Computed values

GGA-PBEsol run on Au₂MnGeSe₄ [I-42m] finished: ΔE_f = -0.07 eV/atom
GW (G₀W₀@HSE06) run on In₂BiSbS₆ [Pmn2₁], +1.5% biaxial strain in the (100) plane finished: theoretical E_gap = 2.65 eV
PET-MAD-S 1.6 (machine-learned potential) run on Cu₆SnWSe₇S [R3m] finished: Voigt–Reuss–Hill shear modulus = 21.03 GPa, Young's modulus (Voigt–Reuss–Hill average) = 55.75 GPa, highest phonon frequency at q = 0 for the cell used in the calculation = 293.2 cm^-1, alloy formation enthalpy from the F-43m parent compounds Cu₆SnWSe₈ and Cu₆SnWS₈ = 4.742 meV/atom, Hill-averaged Poisson ratio = 0.326, longitudinal wave velocity of the polycrystalline aggregate = 3.681 km/s
DFT-LDA run on Cs₂AuAs (cesium gold arsenide) [Cmcm], -1.5% biaxial strain in the (001) plane (remark: doubtful: it relaxed to a cell whose proportions differ from the given one's by over 8%) finished: strain energy E_s = 2.715 meV/atom, half-trace of the in-plane stress tensor (compression negative) = -0.946 GPa